First-principles data

Formula & Symmetry & System & experiment & Functional & Remark & Mean electron effective mass [electron masses] \\
\hline
zinc-blende AlAs & - & under uniaxial strain of -1.5% in the [111] direction & unstrained AlAs (F-43m): electron mass = 0.71 m_e (low temperature) & WC & doubtful: the result may have an error that comes from the set-up or the analysis & 0.31 \\
BiCuK$_2$Br$_6$ & #225 & with the lattice vectors of K$_2$CuBiI$_6$ & - & r²SCAN+D3(BJ) & - & 0.30 \\
SnNb$_2$O$_6$ & #164 & 4 GPa & - & GLLB-SC & doubtful & 1.65 \\
K$_2$Si$_2$O$_5$ & #88 & - & - & PBEsol & - & 0.52 \\
NaRb$_2$SbCl$_6$ & #225 & - & - & PBEsol & - & 0.54 \\
SnTi$_2$Ba$_3$O$_9$ & #65 & ε = +2.4% along [100], all other strain components zero & - & PBE & - & 2.46 \\
TiHfO$_4$ & #30 & -1.2% biaxial strain parallel to (001) & - & PBE & doubtful & 2.01 \\
B4PSb3 & Amm2 & - & - & PBE & doubtful & 0.33 \\
AlAgSeS & #24 & - & - & r2SCAN & - & 0.21 \\
NbTaLaYO$_8$ & #3 & - & - & r2SCAN & doubtful & 3.06 \\
open-framework Si (Si24) & #63 & +1.5% biaxial strain parallel to (100) & unstrained Si (phase not stated): electron mass = 0.19 m_e (smallest effective mass) & PBE & - & 0.29 \\
Sn2CSiO8 & C2 & - & - & PBE & - & 0.56 \\